Simulation summary

Al₂Cu₃La (Cmmm) was studied in anisotropic Eliashberg theory in r²SCAN, where its anisotropic Eliashberg T_c (r2SCAN) equals 0.0 K.

Y2MgSe4 (P2/m) was studied in HSE06, where its calculated band-gap energy equals 1.88 eV.

TiHfCl₄ (Cm) was studied in r²SCAN+D4, where its mode-averaged phonon linewidth normalized by frequency at 300 K in r2SCAN with van der Waals corrections equals 0.5 %, its κ_lat anisotropy (most conductive over least conductive direction) at T = 300 K in r2SCAN with a dispersion correction equals 27.5, its Λ at κ_cum/κ_L = 0.5 (r2SCAN phonon BTE, 300 K) equals 89.0 nm, its direction-averaged phonon thermal conductivity of the isotopically pure crystal at 300 K from the Boltzmann transport equation with r2SCAN equals 19.13 W m-1 K-1, its highest directional κ_L at 300 K (r2SCAN+vdW) equals 32.0 W m-1 K-1 and its 4-phonon to total scattering rate ratio for heat-carrying modes (phonon BTE, r2SCAN, 300 K) equals 3 %.

Within HSE06, barite-type cesium perchlorate is found to have a calculated band-gap energy of 7.74 eV.

Ti9Rh7 (Cm) was studied in r2SCAN, where its net magnetization equals 0.00 μB/atom.

A15 SnMo₃ (Pm3̄n) was studied in r²SCAN with the coupling to phonons, where its electronic heat capacity coefficient γ_el (r2SCAN functional) equals 7.81 mJ/(mol K²).

CoSc7Cl12 (R-3) was studied in Boltzmann equation in r²SCAN, where its average κ_L at 300 K (BTE, r2SCAN) equals 1.67 W m-1 K-1.

6H-Ta₂SrBa₃O₉ was studied in DD-r²SCANH with spin-orbit coupling, where its calculated band-gap energy equals 6.91 eV.

Within r²SCAN+rVV10, ThBiTe (P4/nmm) is found to have a volumetric mass density of 10.13 g cm⁻³, an E_compound − E_competing phases of -33 meV/atom, an E_coh of 4.89 eV/atom and a DOS at the Fermi level of 0.48 per eV per atom.

Within r²SCAN+rVV10, Cu₃AsS₄ (Pmn2₁) is found to have a conduction-band density of states effective mass of 0.16 m₀, an electron effective mass in the lightest direction of 0.18 m₀, a heaviest principal electron mass of 0.26 m₀, an energy separation to the next conduction band at the CBM of 0.31 eV, a valence-band DOS effective mass of 1.14 m₀ and a hole effective mass in the lightest direction of 0.62 m₀.

Within r²SCAN+rVV10, strontium bromide iodide (SrIBr) (Pnma) is found to have a static relative permittivity of 10.0.

Within HSE06, on the structure from r²SCAN, of the electrons alone, at long wavelengths, TaSr₃NaO₆ (R3̄c) is found to have a n (HSE06) of 1.860 and a birefringence at the HSE06 level of 0.038.

Within the Bethe-Salpeter equation (on r²SCAN's bands), quartz-type boron phosphate (gap: G0W0) is found to have a BSE binding energy of the lowest singlet exciton of 1.143 eV, an energy of the first bright exciton relative to the lowest singlet exciton of 713 meV, an E(first non-dark singlet) − E(S_1) of 84 meV and an exciton singlet–triplet splitting of 418.1 meV.

Within r²SCAN+rVV10, from the optical spectrum, YCCl (P2₁/c) is found to have a free-carrier plasma energy of 2.51 eV.

Rh₃Hf₃Ge₂Si (P6̄2m) was studied in isotropic Eliashberg theory in r²SCAN, where its r2SCAN superconducting transition temperature from isotropic Eliashberg theory equals 5.3 K.

Na₂SbBr₄ (I4/mmm) (wavelength: 633, thickness: 10) was studied in PBE, from the optical spectrum, where its free-carrier plasma energy equals 3.73 eV.